DFT results

compound  case  functional  remark  ω_harm [cm⁻¹]
alpha-cristobalite SiO2 (101) surface carrying 4.9 × 10¹⁴ single silanols/cm²  band of the torsion of OH bonded to Ta (mixed with the Ta-O stretch of OH bonded to Ta; the higher in wavenumber of 2 such; one mode per cell) at the reacting site before the step Ta-O-H* + HfCl4 → Ta-O-HfCl3* + HCl (earlier: TaCl5 binds at O-H and loses Cl as HCl, then H2O replaces the grafted group's Cl with OH, releasing HCl (four times)), simulation cell of 1.6 nm²  r2SCAN+rVV10  such values missed their lab check in r2SCAN+rVV10; less sure, as it couples to atoms that were held  767